Calculated properties

formula & system & functional & remark & binding energy Eb of the molybdenum 3d5/2 level with respect to the Fermi energy after calibration to one experimental line [eV] & Mo 3d5/2 binding energy shift relative to the substrate peak [eV] & Mo 3d5/2 BE shift from the substrate line (initial-state part only) [eV] & final-state term of ΔEB(Mo 3d5/2) relative to the substrate peak [eV] \\
\hline
bare Mo(110) & surface Mo atom (bonded to 10 Mo, and to O and S of the adsorbate; 0.2 Å above the adsorbate-free surface's top heavy atom) beside reacted SOCl2 (split into S (on Mo), O (on Mo) and 2 × Cl (on Mo)), coverage 0.89 per nm² & r²SCAN ΔSCF on r²SCAN+rVV10 geometries & other products may be lower & 228.11 & 0.21 & 0.40 & -0.19 \\